First-principles data

r2SCAN meta-GGA predicts that the (100) surface of Nd1 Os1 Si3 [I4mm, No. 107] has a surface energy of 1.5 J m-2.
r2SCAN meta-GGA gives the (10-17) surface of B2 Mg1 N2 [R-3m, No. 166] a surface energy of 0.6 J m-2.
r2SCAN meta-GGA gives the (112) surface of ThPd4Pt8 [I4/mmm] a surface energy of 1.5 J m-2.
r2SCAN meta-GGA predicts that the (11-1) surface of B1 Be2 Ge1 N5 Si1 [C2, No. 5] (remark: may be polar) has a surface energy of 2.8 J m-2.
r2SCAN meta-GGA gives the (001) surface of Cr3 Ge1 Hg1 Ru2 [P4/nmm, No. 129] a surface energy of 0.8 J m-2.
r2SCAN meta-GGA gives the (001) surface of Hf7 O32 Pb1 Zr8 [I-42m, No. 121] a surface energy of 1.4 J m-2.
r2SCAN meta-GGA predicts that the (0001) surface of layered lithium chromium oxide [R-3m, No. 166] has a surface energy of 1.2 J m-2.
r²SCAN+rVV10 gives the (10-11) surface of O1 Sc2 [P-3m1, No. 164] a surface energy of 1.6 J m-2.
r2SCAN meta-GGA gives the (0001) surface of In34 N36 W1 [P3, No. 143] (remark: may be polar) a surface energy of 1.8 J m-2.
r²SCAN+rVV10 gives the (102) surface of LiSr4BiTe3 [Pnma] a surface energy of 0.6 J m-2.
r2SCAN meta-GGA predicts that the (10-10) surface of Fe7 Mn2 Si3 [P-3m1, No. 164] has a surface energy of 2.2 J m-2.
rev-vdW-DF2 gives the (100) surface of Hf2 Te3 [P-4m2, No. 115] a surface energy of 0.3 J m-2.